Calculated properties

With r²SCAN, we obtain for Li2Fe3Ni9Si4P3 (P-6) a net spin moment of 0.30 μB per atom.
Calculations on tetragonal perovskite KCrF3 with r2SCAN+rVV10 yield a calculated min. direct gap of 1.44 eV.
Calculations on Na3CaZnFe3O8 (P-4) with r²SCAN yield a formation energy per atom of -1.90 eV/atom.
Calculations on ordered Ti2Ge0.5Si0.5C (P-6m2) with r²SCAN yield a B_0 of 170 GPa.
With r2SCAN+rVV10, we obtain for BaPd2Sb2 (I4/mmm) a formation energy per atom of -0.86 eV/atom.
With r2SCAN+U, we obtain for Mn7O12 (P-1) a highest magnetic moment on any atom of 4.10 μ_B, a spontaneous magnetization of 1.41 T and an E(lowest non-FM order) − E(FM) of 3 meV per magnetic atom.
With PBE, we obtain for Zr2AlSi (Amm2) a density of 5.23 g/cm³, an energy above the lowest-energy combination of other phases of 27 meV atom⁻¹, a cohesive energy (E_coh) of 5.83 eV/atom and a N(E_F) of 0.52 per eV per atom.
With r2SCAN+D4, we obtain for orthorhombic BiSbSe3 an average volume per atom of 28.6 Å^3/atom.